DFT results

crystal, symmetry, system, theory, remark, result
K2PdF3Cl, "Amm2, No. 38", "v_Cl^{0} center, calculated in a cell of 28 atoms", HSE06 hybrid DFT, doubtful, calculated widest DOS gap near the Fermi level EF 2.570 eV
sodium indium antimonide (Na3InSb2), "P2_1/c, No. 14", -, r2SCANh, -, calculated widest DOS gap near the Fermi level EF 1.109 eV; calculated highest occupied to lowest unoccupied eigenvalue gap 1.109 eV